Simulation summary

| Crystal | Case | Theory | Closest N(ads)–Ru(surf) contact [angstrom] |
|---|---|---|---|
| incoming N atom adsorbed on Ru(0001) with 5.9 CH$_{3}$ per nm² already on the surface | simulation cell of 1.02 nm² in the surface plane | rev-vdW-DF2 | 1.90 |